When an N atom (in C6H16HfN2; bonded to 2 C and Hf) of reacted Hf(NEtMe)4 (split into C6H16HfN2 (on O and Si) and 2 × C3H8N (on Si)) on dried a-SiO$_2$ with strained, exposed Si atoms and 1.4 free OH groups per nm² (adsorption density 0.69 nm⁻²) is calculated with PBEsol ΔSCF on r²SCAN+rVV10 geometries (remark: not checked against measurements; one small patch, and a learned potential made the glass; the surface is metastable, as it has a lower form; other products may be lower), the N 1s CLS (reference: N bound to 2 C and 1 Hf in gas-phase TEMAHf) is 0.46 eV.